| Compound | Symmetry | Method | Result |
|---|---|---|---|
| C₁₉H₁₄FNO₂ | #2 | r2SCAN+rVV10 | density of states effective mass for electrons 9.9 m0; CB effective density of states at 300 K 7.9e+20 per cm³; ΔE to next CB 0.00 eV; effective mass (holes) 9.5 m0; density-of-states mass md* for holes 8.5 m0; Nv at 300 K 6.3e+20 per cm³ |
| BaLaFeO₄ | #62 | r2SCAN+U | valence-band separation Ev1 − Ev2 within the VBM spin channel 0.12 eV |
| La₂Au₄ZnAl₃ | #115 | DFT-r2SCAN | electric field gradient Vzz at La 5.71 ×10²¹ V/m²; quadrupole asymmetry parameter for lanthanum 0.21; magnitude of the La quadrupole coupling constant 28.5 MHz; highest pure quadrupole resonance frequency of lanthanum 6.07 MHz; electric field gradient Vzz at Zn 0.92 ×10²¹ V/m²; quadrupole asymmetry parameter for zinc 0.00 |
| Sc₂Pt₉In | #123 | DFT-r2SCAN | mean imaginary part of the interband dielectric function from 800 to 2500 nm 33 |
| LaScMgGe₂ | #119 | DFT-r2SCAN | mean atomic volume 22.9 A^3/atom |
| Yb₄Bi₃ | #220 | r2SCAN+rVV10 | electric field gradient Vzz at Bi 13.1 ×10²¹ V/m²; quadrupole asymmetry parameter for bismuth 0.00; magnitude of the Bi quadrupole coupling constant 134 MHz; highest pure quadrupole resonance frequency of bismuth 22.3 MHz |
| Ba2LaSbO6 | R-3 | DFT-r2SCAN | average Ba Bader charge 1.58 e; average La Bader charge 2.10 e; average Sb Bader charge 3.02 e; average O Bader charge -1.38 e |
| C2H7NO2S | P21/c | r2SCAN+rVV10 | formation enthalpy -0.43 eV/atom |